DFT results

WMo<sub>3</sub> [Pm-3n], neutral missing tungsten atom (v<sub>W</sub>), 32-atom host supercell by HSE → density of states within about 0.4 eV of the Fermi energy 0.484 states/eV per atom
HfTa<sub>3</sub>C<sub>2</sub>As<sub>2</sub> [P3m1] by MVS → density of states within about 0.4 eV of the Fermi energy 0.250 states/eV per atom
VMo<sub>2</sub>TaS<sub>8</sub> [P-6m2] by DFT-LDA → density of states within about 0.4 eV of the Fermi energy 0.348 states/eV per atom, spin polarisation of the electronic states near the Fermi level -7.45 %, maximum atom-resolved spin moment 0.617 μ_B
Sr<sub>3</sub>NbTi<sub>2</sub>O<sub>9</sub> [P-3m1] by DFT-LDA → density of states within about 0.4 eV of the Fermi energy 0.188 states/eV per atom
VTe<sub>5</sub> [Cmcm] by r²SCAN+D3(BJ) → density of states within about 0.4 eV of the Fermi energy 0.257 states/eV per atom, maximum atom-resolved spin moment 1.605 μ_B
Sr<sub>4</sub>YSe<sub>5</sub> [I4/m], substitutional tellurium impurity at the selenium site (Te<sub>Se</sub>) (next to 4 Sr and 2 Y), site fraction 1/15 by rev-vdW-DF2 → density of states within about 0.4 eV of the Fermi energy 0.277 states/eV per atom
A15 Mo<sub>3</sub>Pt, substitutional arsenic impurity at the platinum site (As<sub>Pt</sub>), 25% As-doped by AM05+SOC → density of states within about 0.4 eV of the Fermi energy 0.794 states/eV per atom
Zr<sub>5</sub>S<sub>8</sub> [R-3m], substitutional chlorine impurity at the sulfur site (Cl<sub>S</sub>) (4-fold site), site fraction 1/32 by GFN1-xTB (tight binding) (remark: doubtful: it relaxed to a cell whose proportions differ from the given one's by over 8%) → density of states within about 0.4 eV of the Fermi energy 2.351 states/eV per atom
rock-salt ScN by GGA-PBEsol → density of states within about 0.4 eV of the Fermi energy 0.040 states/eV per atom
TaNbS4 [P2/m] by DFT-LDA → density of states within about 0.4 eV of the Fermi energy 0.503 states/eV per atom
NbWTi2O8 [Cmm2], neutral O vacancy (site 4 of 4), 24-atom cell by HSE → density of states within about 0.4 eV of the Fermi energy 0.261 states/eV per atom
NbCoB<sub>2</sub> [Pnma], substitutional zinc impurity at the cobalt site (Zn<sub>Co</sub>), site fraction 1/8 by HSE → density of states within about 0.4 eV of the Fermi energy 0.295 states/eV per atom
Zr<sub>6</sub>RhSn [Pm-3], neutral zirconium-on-tin antisite defect (Zr<sub>Sn</sub>), 32-atom host supercell by HISS → density of states within about 0.4 eV of the Fermi energy 0.912 states/eV per atom
CaPd4In2Sn [R-3m], neutral In-on-Pd antisite (14-fold site), 32-atom cell by r²SCAN → density of states within about 0.4 eV of the Fermi energy 0.343 states/eV per atom
Au<sub>3</sub>Al<sub>2</sub> [Pnma], substitutional copper impurity at the gold site (Cu<sub>Au</sub>) (next to 6 Al and 4 Au), site fraction 1/24 by HSE12s → density of states within about 0.4 eV of the Fermi energy 0.194 states/eV per atom
infinite-layer CaCuO<sub>2</sub>, substitutional tin impurity at the copper site (Sn<sub>Cu</sub>), site fraction 1/8 by DFT-LDA → density of states within about 0.4 eV of the Fermi energy 0.115 states/eV per atom
Cr<sub>23</sub>C<sub>6</sub> [Fm-3m], substitutional magnesium impurity at the chromium site (Mg<sub>Cr</sub>) (4-fold site), site fraction 1/23 by r²SCAN → density of states within about 0.4 eV of the Fermi energy 0.826 states/eV per atom
CrTiZrN<sub>3</sub> [I4mm] by GGA-PBEsol → density of states within about 0.4 eV of the Fermi energy 0.383 states/eV per atom, spin polarisation of the electronic states near the Fermi level -6.47 %, maximum atom-resolved spin moment 2.058 μ_B
monoclinic Sr6AuN [C2/m], S at the N position, 1-in-4 replacement by HISS → density of states within about 0.4 eV of the Fermi energy 0.630 states/eV per atom
Al [I4/mmm] by r²SCAN+SOC → density of states within about 0.4 eV of the Fermi energy 0.362 states/eV per atom
SrCuAs [P-6m2] by MS2 → density of states within about 0.4 eV of the Fermi energy 0.234 states/eV per atom
Ca<sub>2</sub>LaAlN [P4/mmm], neutral lanthanum-on-aluminum antisite defect (La<sub>Al</sub>), 30-atom host supercell by HSE12 → density of states within about 0.4 eV of the Fermi energy 0.373 states/eV per atom
Hf<sub>2</sub>Zr<sub>4</sub>S<sub>3</sub> [P-1] by HSE → density of states within about 0.4 eV of the Fermi energy 0.282 states/eV per atom, excess enthalpy over a mechanical mixture of P-3m1 Zr<sub>2</sub>S and P-3m1 Hf<sub>2</sub>S 0.422 meV/atom
Ba<sub>2</sub>Mg<sub>4</sub>AgAuSi<sub>2</sub> [Amm2] by HSEsol → density of states within about 0.4 eV of the Fermi energy 0.358 states/eV per atom
Ti<sub>8</sub>In<sub>19</sub>Hg [Cmmm] by optPBE-vdW (remark: doubtful: the average over energy may be far from the value at the Fermi level itself, and can even change the other way) → density of states within about 0.4 eV of the Fermi energy 0.721 states/eV per atom
ZrTi<sub>4</sub>Se<sub>10</sub> [P-3m1], neutral missing selenium atom (v<sub>Se</sub>) (site 3 of 5), 45-atom host supercell by HSEsol → density of states within about 0.4 eV of the Fermi energy 0.279 states/eV per atom
Mg4PdBi [C2/c], neutral Bi-on-Mg antisite (4-fold site), 24-atom cell by r²SCAN+SOC → density of states within about 0.4 eV of the Fermi energy 0.317 states/eV per atom
RhPtGe [F-43m], Pd substituting for Rh, 1 in 8 by DFT-LDA → density of states within about 0.4 eV of the Fermi energy 0.324 states/eV per atom
PtAuGa<sub>2</sub> [P-3m1], substitutional silver impurity at the gold site (Ag<sub>Au</sub>), site fraction 1/9 by r²SCAN+SOC → density of states within about 0.4 eV of the Fermi energy 0.345 states/eV per atom
AmSb [R-3m], substitutional lanthanum impurity at the americium site (La<sub>Am</sub>), site fraction 1/14 by HSE → density of states within about 0.4 eV of the Fermi energy 0.420 states/eV per atom, spin polarisation of the electronic states near the Fermi level 17.51 %, total magnetic moment per cell 6.371 μ_B, maximum atom-resolved spin moment 6.440 μ_B
In<sub>3</sub>Se<sub>4</sub> [R-3m], substitutional platinum impurity at the indium site (Pt<sub>In</sub>) (6-fold site), site fraction 1/12 by rVV10 → density of states within about 0.4 eV of the Fermi energy 0.178 states/eV per atom
Pt6AuIn [P4/mmm], neutral Pt-on-In antisite, 32-atom cell by GGA-PBEsol → density of states within about 0.4 eV of the Fermi energy 0.940 states/eV per atom